Crystal; System; Method; Remark; Result
SiIOCH₃* → CH₃O* + SiI* on HfSi(210) (Si-term., b < c < a); -; harmonic transition-state theory on r²SCAN+rVV10//rev-vdW-DF2; the same calculation in rev-vdW-DF2 missed its lab check on barriers; "log10 k_fwd (s⁻¹) at 200 °C 6.0; log10 k_fwd (s⁻¹) at 300 °C 7.3; log10 k_fwd (s⁻¹) at 400 °C 8.2; log10 of the reverse rate constant in s⁻¹ at 300 °C, per site at unit coverages 7.5"
loss of one F atom from adsorbed SiClF₃ to the surface, forming SiClF₂* and F*, on Si-terminated Mo₅Si₃(110); -; harmonic transition-state theory on optB88-vdW//rev-vdW-DF2; "the same calculation in rev-vdW-DF2 missed its lab check on barriers; DFT didn't follow the whole path"; "log10 k_fwd (s⁻¹) at 200 °C 3.3; log10 k_fwd (s⁻¹) at 300 °C 4.8; log10 k_fwd (s⁻¹) at 400 °C 5.8; log10 of the reverse rate constant in s⁻¹ at 300 °C, per site at unit coverages 1.1; log10 γ at 300 °C, γ = reaction probability per gas-surface collision -8.1"
loss of one F atom from adsorbed AlClF to the surface, forming AlCl* and F*, on Al-terminated NiAl(100); -; harmonic transition-state theory on r²SCAN+rVV10//rev-vdW-DF2; the same calculation in rev-vdW-DF2 missed its lab check on barriers; "log10 k_fwd (s⁻¹) at 200 °C 7.3; log10 k_fwd (s⁻¹) at 300 °C 8.3; log10 k_fwd (s⁻¹) at 400 °C 9.0; log10 of the reverse rate constant in s⁻¹ at 300 °C, per site at unit coverages 4.5"
the reaction Ru(MeCp)2* → Ru(MeCp)* + (MeCp)* on Ru(0001) precovered with 7.5 O per nm²; 1.59 nm² cell; harmonic transition-state theory on RPBE//rev-vdW-DF2; "DFT didn't follow the whole path; may be too fast, as any rise to the separated fragments isn't counted; the reactant is unbound in this method, so this means little"; "log10 k_fwd (s⁻¹) at 200 °C -8.7; log10 k_fwd (s⁻¹) at 300 °C -4.9; log10 k_fwd (s⁻¹) at 400 °C -2.2"
the reaction Rh(CH2CHCH2)(CO)2* → Rh(CH2CHCH2)(CO)* + CO* on Rh(211) precovered with 11.2 H per nm²; 1.07 nm² cell; harmonic transition-state theory on rev-vdW-DF2; "this method missed its lab check on clean surfaces' barriers; may be too fast, as any rise to the separated fragments isn't counted"; "log10 k_fwd (s⁻¹) at 200 °C 10.7; log10 k_fwd (s⁻¹) at 300 °C 11.1; log10 k_fwd (s⁻¹) at 400 °C 11.4; log10(reaction probability per collision from the gas) at 300 °C, site blocking by the layer ignored 0.0"
reaction Ir(EtCp)(cod)* → Ir(cyclo[C(CHCH3)CHCHCHCH])(cod)* + H* on Ir(211); cod: 1,5-cyclooctadiene; harmonic transition-state theory on rev-vdW-DF2; "this method missed its lab check on barriers; an adsorbate's ring lies on the surface, and has nearly left its metal"; "log10 k_fwd (s⁻¹) at 200 °C 6.5; log10 k_fwd (s⁻¹) at 300 °C 7.7; log10 k_fwd (s⁻¹) at 400 °C 8.6; log10 of the reverse rate constant in s⁻¹ at 300 °C, per site at unit coverages -3.6"
reaction MoO2(acac)2* → MoO(acac)2* + O* on Mo(110) precovered with 1.7 acac per nm²; 1.75 nm² cell, acac: acetylacetonate; harmonic transition-state theory on RPBE//rev-vdW-DF2; "the saddle has no imaginary mode on a rigid slab; the layer rearranges into a higher form than its reference, and a lower one may exist; the search may have missed a lower arrangement of the layer; may be too fast, as any rise to the separated fragments isn't counted"; "log10 k_fwd (s⁻¹) at 200 °C 1.0; log10 k_fwd (s⁻¹) at 300 °C 3.0; log10 k_fwd (s⁻¹) at 400 °C 4.4; log10(reaction probability per collision from the gas) at 300 °C, site blocking by the layer ignored -9.1"
decomposition of Ni(CO)₄* to Ni(CO)₃* + CO* on N(CH₃)₂-covered Ni/Si-terminated NiSi(111) at 2.6 N(CH₃)₂/nm²; periodic surface cell of 1.16 square nanometres; harmonic transition-state theory on rev-vdW-DF2; "this method missed its lab check on clean surfaces' barriers; the layer rearranges into a higher form than its reference, and a lower one may exist; may be too fast, as any rise to the separated fragments isn't counted"; "log10 k_fwd (s⁻¹) at 200 °C 7.3; log10 k_fwd (s⁻¹) at 300 °C 7.7; log10 k_fwd (s⁻¹) at 400 °C 8.0"
the reaction CH3CH(CH2)CH3* → CH3C(CH2)CH3* + H* on Al/Cu-terminated θ-CuAl2(101); -; harmonic transition-state theory on rev-vdW-DF2; this method missed its lab check on barriers; "log10 k_fwd (s⁻¹) at 200 °C 3.1; log10 k_fwd (s⁻¹) at 300 °C 4.8; log10 k_fwd (s⁻¹) at 400 °C 6.0; log10 of the reverse rate constant in s⁻¹ at 300 °C, per site at unit coverages 7.5"
Ti(CH₃)Cl₃(ads) → Ti(CH₃)Cl₂(ads) + Cl(ads) on TiSi₂(111) (C54 phase, Si termination, Si precoverage 8.8 nm⁻²); periodic surface cell of 1.36 square nanometres; harmonic transition-state theory on rev-vdW-DF2; "this method missed its lab check on clean surfaces' barriers; may be too fast, as any rise to the separated fragments isn't counted"; "log10 k_fwd (s⁻¹) at 200 °C 8.3; log10 k_fwd (s⁻¹) at 300 °C 9.1; log10 k_fwd (s⁻¹) at 400 °C 9.6; log10 γ at 300 °C, γ = reaction probability per gas-surface collision -3.8"
surface reaction SiH₂Cl₂* → SiHCl₂* + H* over Si-terminated CoSi₂(111) with a preadsorbed ethylcyclopentadienyl density of 3.4 per nm²; periodic surface cell of 1.49 square nanometres; harmonic transition-state theory on r²SCAN+rVV10//rev-vdW-DF2; "the same calculation in rev-vdW-DF2 missed its lab check on clean surfaces' barriers; the layer has a lower arrangement that the search missed; the barrier may be too high, as the path starts above the reactants' lowest state; DFT didn't follow the whole path"; "log10 k_fwd (s⁻¹) at 200 °C 0.1; log10 k_fwd (s⁻¹) at 300 °C 2.1; log10 k_fwd (s⁻¹) at 400 °C 3.4; log10(reaction probability per collision from the gas) at 300 °C, site blocking by the layer ignored -10.6"
dissociation of adsorbed CH₃NH into adsorbed CH₂NH and H on Mo/Si-terminated tetragonal MoSi₂(110); -; harmonic transition-state theory on optB88-vdW//rev-vdW-DF2; the same calculation in rev-vdW-DF2 missed its lab check on barriers; "log10 k_fwd (s⁻¹) at 200 °C 3.1; log10 k_fwd (s⁻¹) at 300 °C 4.7; log10 k_fwd (s⁻¹) at 400 °C 5.9; log10 of the reverse rate constant in s⁻¹ at 300 °C, per site at unit coverages 3.7"
CH₃NH₂* dissociation to CH₃NH* + H* on the RuAl(110) surface exposing both Al and Ru; -; harmonic transition-state theory on r²SCAN+rVV10//rev-vdW-DF2; "the same calculation in rev-vdW-DF2 missed its lab check on barriers; the slab's lower magnetic state isn't used"; "log10 k_fwd (s⁻¹) at 200 °C 2.5; log10 k_fwd (s⁻¹) at 300 °C 4.3; log10 k_fwd (s⁻¹) at 400 °C 5.6; log10 of the reverse rate constant in s⁻¹ at 300 °C, per site at unit coverages 0.8; log10 γ at 300 °C, γ = reaction probability per gas-surface collision -1.1"
the reaction Al(N(CH3)2)(Cp)* → Al(Cp)* + N(CH3)2* on Al/Cu-terminated η2-CuAl(001) (axes b < c < a); -; harmonic transition-state theory on RPBE//rev-vdW-DF2; no saddle was found on the path; "log10 k_fwd (s⁻¹) at 200 °C 9.1; log10 k_fwd (s⁻¹) at 300 °C 10.1; log10 k_fwd (s⁻¹) at 400 °C 10.9; log10 of the reverse rate constant in s⁻¹ at 300 °C, per site at unit coverages 10.5"
reaction Al(C2H5)2(acac)* → Al(C2H5)(acac)* + C2H5* on Al-terminated Ni2Al3(10-11); acac: acetylacetonate; harmonic transition-state theory on optB88-vdW//rev-vdW-DF2; the same calculation in rev-vdW-DF2 missed its lab check on barriers; "log10 k_fwd (s⁻¹) at 200 °C 8.1; log10 k_fwd (s⁻¹) at 300 °C 8.7; log10 k_fwd (s⁻¹) at 400 °C 9.1; log10 of the reverse rate constant in s⁻¹ at 300 °C, per site at unit coverages 4.5; log10 γ at 300 °C, γ = reaction probability per gas-surface collision 0.0"